According to PET-OMat-S (machine-learned potential), Al incorporated on the Si sublattice (Al$_{\mathrm{Si}}$) in Ag$_{4}$Si (Cc) (sublattice concentration 1/6) has a substitution energy of -0.20 eV. According to r2SCAN-L, Ti substituting for Rh (12-fold site) in Rh2Al5 (P63/mmc) (1 in 8) (remark: doubtful: it includes the strain energy of another functional's geometry) has a substitution energy of 2.63 eV. At the optPBE-vdW level, Zn incorporated on the Co sublattice (Zn$_{\mathrm{Co}}$) in LaRh$_{2}$CoB (P2/m) (sublattice concentration 1/6) (remark: doubtful: it includes the strain energy of another functional's geometry) shows a substitution energy of -0.10 eV. According to DFT (LDA), O substituting for N (site 1 of 2) in Al4N3P (Cmc21) (1 in 18) (remark: doubtful: it includes the strain energy of another functional's geometry) has a substitution energy of -1.02 eV. According to SevenNet-l3i5 (machine-learned potential), As substituting for Si in CrB-type YSi (Cmcm) (1 in 16) has a substitution energy of -0.66 eV. According to SevenNet-0 (machine-learned potential), Te incorporated on the S sublattice (Te$_{\mathrm{S}}$) (next to 1 Ag, 2 Cr and 1 Ti) in AgCrTiS$_{4}$ (I2$_{1}$2$_{1}$2$_{1}$) (sublattice concentration 1/16) (remark: doubtful) has a substitution energy of 0.85 eV. According to DFT-HSE06, Sc incorporated on the Ca sublattice (Sc$_{\mathrm{Ca}}$) (12-fold site) in Ca$_{3}$Pd$_{9}$B$_{2}$Ge (P-3) (sublattice concentration 1/9) has a substitution energy of -0.87 eV. At the DFT-r2SCAN level, Ga incorporated on the Sb sublattice (Ga$_{\mathrm{Sb}}$) (6-fold site) in Sb$_{4}$Te$_{3}$ (R-3m) (sublattice concentration 1/16) shows a substitution energy of -0.19 eV. At the DFT-PBEsol level, B incorporated on the C sublattice (B$_{\mathrm{C}}$) (next to 4 Ge) in Ge$_{6}$Si$_{5}$C$_{3}$ (Cm) (sublattice concentration 1/6) shows a substitution energy of -1.17 eV. According to PET-OMAD-S (machine-learned potential), Bi incorporated on the Sb sublattice (Bi$_{\mathrm{Sb}}$) in Ba$_{2}$Sr$_{2}$Sb$_{2}$O (I4/mmm) (sublattice concentration 1/10) has a substitution energy of 0.28 eV. According to DFT-r2SCAN, Sb incorporated on the Si sublattice (Sb$_{\mathrm{Si}}$) in Mg$_{2}$SiO$_{4}$ (P-3m1) (sublattice concentration 1/6) has a substitution energy of 7.09 eV. At the SCAN+rVV10 level, Zn incorporated on the Al sublattice (Zn$_{\mathrm{Al}}$) in Mg$_{2}$AgAlTe$_{4}$ (I-42m) (sublattice concentration 1/5) (remark: doubtful: it includes the strain energy of another functional's geometry) shows a substitution energy of 1.29 eV. According to r2SCAN+SOC, Al incorporated on the Zn sublattice (Al$_{\mathrm{Zn}}$) (site 2 of 2) in PtCu$_{3}$Zn$_{4}$ (Pmma) (sublattice concentration 1/16) (remark: doubtful: it includes the strain energy of another functional's geometry) has a substitution energy of -0.52 eV. According to DFT-r2SCAN, Au incorporated on the Pt sublattice (Au$_{\mathrm{Pt}}$) in PtTe$_{5}$ (Cmmm) (sublattice concentration 1/6) has a substitution energy of 0.86 eV. According to DFT-r2SCAN, Te incorporated on the S sublattice (Te$_{\mathrm{S}}$) (next to 2 Nb and 1 Ta) in a sheet of HfTaNb$_{2}$S$_{8}$ (sublattice concentration 1/24) has a substitution energy of 1.09 eV. At the r2SCAN+SOC level, Pd incorporated on the Nb sublattice (Pd$_{\mathrm{Nb}}$) in cubic Nb$_{3}$Sn (sublattice concentration 1/24) (remark: doubtful: it includes the strain energy of another functional's geometry) shows a substitution energy of -0.61 eV. At the PET-OMat-S+D3(BJ) (machine-learned potential) level, Bi incorporated on the Ge sublattice (Bi$_{\mathrm{Ge}}$) in wurtzite-stannite Cu$_{2}$CdGeS$_{4}$ (Pmn2$_{1}$) (sublattice concentration 1/4) shows a substitution energy of 1.43 eV. According to DFT-PBEsol, Mg substituting for Sn in Ag2ZnSnS4 (I-42m) (1 in 4) has a substitution energy of -0.56 eV. According to DFT-PBEsol, Ti substituting for Hf in HfMoGa6 (P4/mmm) (1 in 4) has a substitution energy of -0.04 eV. At the AM05 level, Pd incorporated on the Ag sublattice (Pd$_{\mathrm{Ag}}$) (site 2 of 2) in PtAgO$_{2}$ (P2/m) (sublattice concentration 1/6) (remark: doubtful: it includes the strain energy of another functional's geometry) shows a substitution energy of 0.73 eV. At the r2SCAN+SOC level, As incorporated on the Si sublattice (As$_{\mathrm{Si}}$) in LaGa$_{2}$Si$_{2}$ (P-3m1) (sublattice concentration 1/18) shows a substitution energy of -0.81 eV. At the DFT-HSE06 level, Sr substituting for La in LaBiTe (Pnma) (1 in 8) (remark: doubtful: it includes the strain energy of another functional's geometry) shows a substitution energy of 1.17 eV. At the DFT-r2SCAN level, F substituting for O (site 2 of 3) in Sn5O6 (P21/c) (1 in 24) (remark: doubtful: it includes the strain energy of another functional's geometry) shows a substitution energy of 0.35 eV. At the DFT (LDA) level, Cl incorporated on the S sublattice (Cl$_{\mathrm{S}}$) (site 2 of 8) in ordered AgCd$_{0.5}$Zn$_{1.5}$GaS$_{4}$ (P1) (sublattice concentration 1/16) (remark: doubtful: it includes the strain energy of another functional's geometry) shows a substitution energy of 1.21 eV. At the PET-OMat-S (machine-learned potential) level, Sb incorporated on the Sn sublattice (Sb$_{\mathrm{Sn}}$) in C15b Laves phase MgCu$_{4}$Sn (sublattice concentration 1/4) shows a substitution energy of 0.32 eV. According to DFT-PBEsol, Lu substituting for Hf in cotunnite HfO2 (Pnma) (1 in 8) (remark: doubtful: two programs disagree under PBEsol) has a substitution energy of 2.26 eV. According to DFT-PBEsol, Se incorporated on the P sublattice (Se$_{\mathrm{P}}$) (site 5 of 5) in InGa$_{5}$P$_{5}$As (Cm) (sublattice concentration 1/15) has a substitution energy of 0.44 eV. According to DFT-r2SCAN, Ge incorporated on the Ni sublattice (Ge$_{\mathrm{Ni}}$) in HfNi$_{2}$Si$_{2}$ (I4/mmm) (sublattice concentration 1/10) has a substitution energy of 2.48 eV. According to OFR2, Sb incorporated on the Sn sublattice (Sb$_{\mathrm{Sn}}$) in RhSn$_{2}$ (Fm-3m) (sublattice concentration 1/16) (remark: doubtful: it includes the strain energy of another functional's geometry) has a substitution energy of 0.03 eV. At the DFT-PBEsol level, Cd substituting for Al (site 2 of 2) in GaAl3N4 (P-4m2) (1 in 24) shows a substitution energy of 5.79 eV. According to DFT-HSE06, Bi incorporated on the Sb sublattice (Bi$_{\mathrm{Sb}}$) in Sc$_{2}$SbO$_{2}$ (I4/mmm) (sublattice concentration 1/5) has a substitution energy of 0.12 eV. At the SevenNet-l3i5 (machine-learned potential) level, Au incorporated on the Pd sublattice (Au$_{\mathrm{Pd}}$) (site 2 of 4) in Fe$_{2}$Pd$_{9}$Bi (P4/mmm) (sublattice concentration 1/18) shows a substitution energy of 0.09 eV.